First-principles data

TiSi$_{2}$O$_{6}$ (C222, no. 21), -2.4% biaxial strain in the (100) plane by PBE => CBM effective mass 2.64 m_e
LaYHf2O7 (Imma), +1% biaxial strain in the (100) plane by PBEsol => CBM effective mass 0.65 m_e
SnSi$_{5}$C$_{6}$ (P3m1, no. 156), +3% uniaxial strain along [11-20], other dimensions held by PBE => CBM effective mass 0.38 m_e
wurtzite magnesium telluride (P6$_{3}$mc, no. 186), -0.75% biaxial strain in the (0001) plane by PBE => CBM effective mass 0.17 m_e
aluminum orthoniobate (P$\bar{4}$m2, no. 115), at 20 GPa by MS2 (remark: doubtful) => CBM effective mass 0.73 m_e
Cu2ZnSnS3Se (C2) by r2SCAN => CBM effective mass 0.09 m_e
SiO2 (Cc), at 6 GPa by PBEsol => CBM effective mass 0.50 m_e; vs lab value: SiO2 (amorphous): electron mass = 0.5 m_e (film, tunnelling effective mass, thermally grown thin oxide, Fowler-Nordheim tunnelling)
AuAsP$_{2}$Se$_{7}$ (C2, no. 5) by PBE => CBM effective mass 0.40 m_e
Mg2SnGeN4 (Pc), -0.75% biaxial strain in the (100) plane by PBE => CBM effective mass 0.20 m_e
MgCd$_{2}$Zn$_{2}$O$_{5}$ (C2/m, no. 12), -2.25% uniaxial strain along [100] by PBE => CBM effective mass 0.16 m_e
otavite (CdCO3) (R-3c), -1.5% biaxial strain in the (10-10) plane by r2SCAN => CBM effective mass 0.57 m_e
orthorhombic SiS2 (Ibam) by RPBE => CBM effective mass 0.95 m_e
Ba$_{2}$SnZrO$_{6}$ (P4/mmm, no. 123) by PBEsol => CBM effective mass 0.31 m_e
Ge$_{3}$Sn$_{3}$N$_{8}$ (R$\bar{3}$m, no. 166), +2% biaxial strain in the (11-20) plane by PBE+D3(BJ) => CBM effective mass 0.10 m_e
stannous selenide (Cmcm, no. 63), -1.5% uniaxial strain along [100] by optB88-vdW => CBM effective mass 0.23 m_e
baddeleyite-type hafnium(IV) oxide, -2% biaxial strain in the (001) plane by PBE => CBM effective mass 1.53 m_e
cotunnite (PbCl2) (Pnma), +2.25% biaxial strain in the (010) plane by r2SCAN (remark: doubtful) => CBM effective mass 0.91 m_e
Sn$_{3}$GeO$_{4}$ (Cm, no. 8) by rev-vdW-DF2 => CBM effective mass 0.33 m_e
In$_{2}$Ga$_{3}$AlP$_{6}$ (P3m1, no. 156) by PBEsol => CBM effective mass 0.10 m_e
InGaS$_{2}$ (P$\bar{6}$m2, no. 187) by vdW-DF-cx => CBM effective mass 0.15 m_e
In$_{2}$AlN$_{3}$ (Cmc2$_{1}$, no. 36) by revPBE+D3(BJ) => CBM effective mass 0.14 m_e
cubic perovskite lead(II) titanate by PBEsol (remark: doubtful) => CBM effective mass 0.64 m_e
ScInN$_{2}$ (R$\bar{3}$m, no. 166), at 8 GPa by PBEsol => CBM effective mass 0.70 m_e
B5AlP4As2 (Cm) by PBE => CBM effective mass 0.31 m_e